DFT results

When Hf3Se2Te4 (space group P-3m1) is calculated with LDA, the formation energy is -0.98 eV/atom.
When Ba3Sc2ZrO9 (space group P-3m1) is calculated with TM (remark: doubtful: it includes the strain energy of another functional's geometry), the formation energy is -3.11 eV/atom.
We ran PBEsol on RhPt5 (space group Cmmm) and found that its formation energy is -0.01 eV/atom.
When Rb2TeO4 (rubidium tellurate) (space group I4/mmm) is calculated with SevenNet-0 (machine-learned potential), the formation energy is -1.37 eV/atom.
We ran LDA on Ca2As2O7 (calcium pyroarsenate) (space group P-1) (remark: doubtful: it includes the strain energy of another functional's geometry) and found that its formation energy is -2.32 eV/atom.
When TiPd (space group P4/nmm) is calculated with PBEsol, the formation energy is -0.54 eV/atom.
We ran PET-OMat-S (machine-learned potential) on RuPtCuAl3 (space group Pmm2) and found that its formation energy is -0.09 eV/atom.
When YGe2 (space group P6/mmm) is calculated with RPA@r²SCAN, the formation energy is -0.48 eV/atom.
When Hf2B3 (space group Cmcm) is calculated with MS-PBEl, the formation energy is -0.90 eV/atom.
When Zn3GaFeO6 (space group R3m) is calculated with LDA (remark: doubtful: it includes the strain energy of another functional's geometry), the formation energy is -1.76 eV/atom.
When Pt3PdSe8 (space group R-3m) is calculated with LDA (remark: doubtful: it includes the strain energy of another functional's geometry), the formation energy is -0.34 eV/atom.
We ran r²SCAN-L on Ti5Mo4Al (space group P4/mmm) and found that its formation energy is -0.15 eV/atom.
When Ti4Al (space group I4/mmm) is calculated with r2SCAN, the formation energy is -0.15 eV/atom.
We ran PBEsol on ordered Sr0.5Ca0.5O (space group P-3m1) (P-3m1 order with 38% unlike pairs) and found that its formation energy is -2.80 eV/atom.
When Sc7Pd2Te2 (space group Imm2) is calculated with PBEsol, the formation energy is -0.81 eV/atom.
When Mg4Hg2SeTe5 (space group Cm) is calculated with PBEsol, the formation energy is -0.63 eV/atom.
We ran PBEsol on Cu9Cd2Ge (space group P4/mmm) and found that its formation energy is 0.03 eV/atom.
We ran r2SCAN on LiLa2RuO6 (space group C2/m) and found that its formation energy is -2.76 eV/atom.
When HFeOSe (space group Pm) is calculated with r2SCAN, the formation energy is -0.72 eV/atom.
When IrHgS4 (space group P2/m) is calculated with HSE06 (remark: doubtful: it includes the strain energy of another functional's geometry), the formation energy is -0.20 eV/atom.
We ran vdW-DF-cx on KHg2Cl5 (space group Immm) (remark: doubtful: it relaxed to a cell whose proportions differ from the given one's by over 8%) and found that its formation energy is -1.23 eV/atom.
When Sc3AlO (space group Pm-3m) is calculated with LDA, the formation energy is -1.74 eV/atom.
We ran r2SCAN on MnZn6Ga6 (space group C2/m) and found that its formation energy is 0.03 eV/atom.
We ran MACE-MPA-0 (machine-learned potential) on BaAl2ZrO6 (space group I-42m) and found that its formation energy is -3.00 eV/atom.
When Ba2MgB2O6 (space group R-3m) is calculated with PBEsol, the formation energy is -2.88 eV/atom.
We ran HSE06 on Ag4InGaB2S8 (space group C2) and found that its formation energy is -0.45 eV/atom.
When Pt3Cu5 (space group I-4m2) is calculated with PBEsol, the formation energy is -0.13 eV/atom.
When Cu4Sn (space group R-3m) is calculated with LDA, the formation energy is 0.32 eV/atom.
When SnPtO4 (space group I41md) is calculated with r2SCAN, the formation energy is -1.25 eV/atom.
We ran PET-OMat-S (machine-learned potential) on MgY2Ni4Sn3 (space group P-4m2) and found that its formation energy is -0.46 eV/atom.
When Sr2Pd3MgBi4 (space group P-4m2) is calculated with PBEsol, the formation energy is -0.59 eV/atom.
We ran SOGGA11 on Zr2TiBi (space group Cmcm) (remark: doubtful: it relaxed to a cell whose proportions differ from the given one's by over 8%) and found that its formation energy is -0.27 eV/atom.